First-principles data

- TlPbGaCl6 [P3]: r2SCAN conduction-band effective mass 0.80 m_0
- Cs2TiBr5I [I4mm]: LDA (remark: doubtful) conduction-band effective mass 1.49 m_0
- SrSc2O4 [C2/m]: mTASK conduction-band effective mass 1.94 m_0
- LiAgSc2Se3Te [P1]: PBEsol conduction-band effective mass 1.02 m_0
- Lu2BiAsO8 [C2]: PBEsol conduction-band effective mass 0.44 m_0
- Ag3Au3TaNbS8 [C222]: r2SCAN conduction-band effective mass 0.37 m_0
- ordered Cd0.25Zn0.75Se0.25Te0.75 [Amm2]: HSE06 conduction-band effective mass 0.12 m_0
- AgCuIn2S4 [I-42m]: r2SCAN conduction-band effective mass 0.08 m_0
- K2NaTa3O9 [P-3m1]: r2SCAN-L conduction-band effective mass 0.43 m_0
- RbInPH [P6_3mc]: mBEEF conduction-band effective mass 0.15 m_0
- Cs2Al2Se3S [Pm]: r2SCAN conduction-band effective mass 0.35 m_0
- BaMg2P2O8 [R-3]: MGGAC conduction-band effective mass 0.45 m_0
- Ba2FeSbO6 [Fm-3m]: r2SCAN (remark: not the ground state) conduction-band effective mass 0.60 m_0
- ordered CuAlSe0.5S0.5Te [C2]: r2SCAN conduction-band effective mass 0.21 m_0
- CsTlIn2Br4 [P2/m]: PBEsol (remark: doubtful) conduction-band effective mass 0.36 m_0
- AlB2P2Sb [P3m1]: HSE06 conduction-band effective mass 0.35 m_0
- BaAu2SnTe2Se2 [C2]: r2SCAN conduction-band effective mass 0.39 m_0
- LiCuInAlTe2S2 [P1]: vdW-DF2 conduction-band effective mass 0.17 m_0
- BaCa2SrTaNbO9 [P3m1]: PBEsol conduction-band effective mass 0.77 m_0
- RaMgBiH [P3m1]: mTASK conduction-band effective mass 0.23 m_0
- RbLaO2 [R3m]: LDA conduction-band effective mass 0.49 m_0
- GaVO4 [I-4]: r2SCAN (remark: doubtful: two programs disagree under PBEsol) conduction-band effective mass 1.90 m_0
- Na2HfBr2I4 [C2/m]: PBEsol conduction-band effective mass 1.06 m_0
- KLaSn2O6 [Imm2]: BEEF-vdW conduction-band effective mass 0.41 m_0